Computed values

compound; case; functional; remark; energy of the transition state less that on the clean surface, both relative to the gas [eV]
the reaction H2O* → OH* + H* on Ru(0001) precovered with 1.9 (Cp) per nm²; 1.59 nm² cell; r2SCAN+rVV10//rev-vdW-DF2; "the same calculation in rev-vdW-DF2 missed its lab check on clean surfaces' barriers; the clean surface's cell may differ in width"; -0.13
H₂ dissociation (H₂* → 2 H*) on Ir(111) with 7.8 preadsorbed NH per nm²; 1.03 nm² cell; RPBE//rev-vdW-DF2; "the layer has a lower arrangement that the search missed; the barrier may be too high, as the path starts above the reactants' lowest state; counts from the reactant's rearranged layer; the top may be too high, as its layer is in a higher form than the reactant's; the saddle is mainly another motion than the bond's breaking; the clean surface's value is doubtful"; 0.42